First-principles data

* Sm3ZnC (space group #221): DFT-r2SCAN (remark: 4f moments left out) maximum on-site magnetic moment 0.13 μ_B, magnetization 0.05 T, modulus of the electron spin polarization P(EF) 24 %, energy gain of the FM state over the most stable alternative spin configuration 5 meV per magnetic atom